Calculations on K2Pb2O3(3 0 1) surface (#199) (against: GaAs) with band alignment (HSE06, as a correction to r2SCAN+rVV10) (remark: from the mean of two faces 0.3 eV apart; about 1.0 eV less on a face of like energy) yield an electron injection barrier from GaAs at the most stable face (HSE06) of 2.83 eV.